formula  case  method  remark  Gibbs energy barrier at 25 °C (largest rise from the reactants or any minimum reached first) [kJ/mol]  log10 of the Eyring rate per bond in s⁻¹ (25 °C, in pure water)
Ge–Ge bond cleavage by water in the Ge cluster model Ge(GeH3)2F-GeH3 in the aqueous phase  neat H₂O, direct path not via an adduct, 3 added explicit H₂O  LC-ωPBE-D3(BJ)/SMD//B3LYP-D4  this method missed its lab check; a lower path may exist; ωB97M-V's barriers for Ge and SiGe are far above those from measured etch rates  165.3  -16.2